Compound  Symmetry  Functional  Result
Mg$_{2}$PtAl$_{6}$ intermetallic  P-3m1  DFT (r2SCAN)  ρλ figure of merit along the worst transport axis 18.8 ×10⁻¹⁶ Ω m²
CaPdZn$_{2}$ intermetallic  Cmcm  DFT (r2SCAN)  ρλ figure of merit along the worst transport axis 20.4 ×10⁻¹⁶ Ω m²
Sc4BBr5  C2/m  DFT (r2SCAN)  ρλ figure of merit along the worst transport axis 476 ×10⁻¹⁶ Ω m²
Sr4Ag5Zn2  P2/m  DFT (r2SCAN)  ρλ figure of merit along the worst transport axis 21.4 ×10⁻¹⁶ Ω m²
Ca$_{4}$Pd$_{3}$ intermetallic  C2/c  DFT (r2SCAN)  ρλ figure of merit along the worst transport axis 33.1 ×10⁻¹⁶ Ω m²
AsLa$_{8}$P$_{3}$Se$_{4}$  R-3m  r2SCAN+rVV10  ρλ figure of merit along the worst transport axis 24.9 ×10⁻¹⁶ Ω m²
YbCr2Si2  I4/mmm  DFT (r2SCAN)  ρλ figure of merit along the worst transport axis 27.9 ×10⁻¹⁶ Ω m²; transport spin polarization P$_{t}$ 40 %
CaMg$_{2}$Cu$_{2}$Sn$_{2}$ intermetallic  R-3m  DFT (r2SCAN)  ρλ figure of merit along the worst transport axis 33.7 ×10⁻¹⁶ Ω m²
CrNi$_{6}$Au intermetallic  P4/mmm  DFT (r2SCAN)  ρλ figure of merit along the worst transport axis 15.7 ×10⁻¹⁶ Ω m²; transport spin polarization P$_{t}$ 0.0 %
Pd$_{5}$Au$_{5}$In$_{2}$ intermetallic  C2/m  DFT (r2SCAN)  ρλ figure of merit along the worst transport axis 16.5 ×10⁻¹⁶ Ω m²
CaMg$_{2}$Au$_{2}$Al$_{2}$ intermetallic  R-3m  DFT (r2SCAN)  ρλ figure of merit along the worst transport axis 15.4 ×10⁻¹⁶ Ω m²
ScTi$_{2}$Nb intermetallic  P4/mmm  DFT (r2SCAN)  ρλ figure of merit along the worst transport axis 14.6 ×10⁻¹⁶ Ω m²